DFT results

BiTe2Br4 (P-1) / r2SCAN+rVV10 shifted to the HSE06 gap / calculated absorption edge offset above Eg 0.01 eV / direct-transition absorption onset at α = 10 × 10⁴ cm⁻¹ 1.53 eV / optical absorption coefficient for vertical transitions at a wavelength of 589 nm 10 per μm / photovoltaic efficiency limit of a 0.5 μm film from direct optical transitions 32.7 %
Ba2Zn4Al3Sn (P-4m2) / r2SCAN / formation energy -0.29 eV atom⁻¹
Ra2NiF6 (I4/mmm) / HSE06 / largest sphere-integrated Ni moment magnitude 1.73 Bohr magnetons
Zr2SbSe2 (R-3m) / r2SCAN+rVV10 / average QTAIM atomic volume of Zr 14.8 Å³ / average QTAIM atomic volume of Sb 32.0 Å³ / average QTAIM atomic volume of Se 32.9 Å³
C16H16CuO4 (P-1) / r2SCAN+rVV10 / site-projected magnetic moment of Cu 0.64 Bohr magnetons
Cs2CdPdCl6 (I4/mmm) / r2SCAN+rVV10 / 5p orbital population per Cs atom (occupied states) 6.0 / Cs 5p-band center vs. VBM (occupied states) -7.16 eV / 4d orbital population per Cd atom (occupied states) 10 / Cd 4d-band center vs. VBM (occupied states) -8.18 eV / 4d orbital population per Pd atom (occupied states) 8.8 / Pd 4d-band center vs. VBM (occupied states) -1.97 eV
LaBiV2O8 (I-4m2) / r2SCAN / electron effective mass 1.80 m0
Au5Sn2Sb2 (C2/m) / r2SCAN+rVV10 / average QTAIM atomic volume of Au 24.4 Å³ / average QTAIM atomic volume of Sn 21.0 Å³ / average QTAIM atomic volume of Sb 24.2 Å³